## CrGeO4 (No. 113), at the lattice parameters of MoGeO4
PBEsol+DMFT results
highest long-lived on-site d-electron moment in the paramagnetic (PM) phase: 2.064 μB
maximum short-time (τ = 0) d-shell moment: 2.421 μB

## Pb4ZnSeTe4 (No. 139)
GFN1-xTB (tight binding) results
volume: 28.9 A^3/atom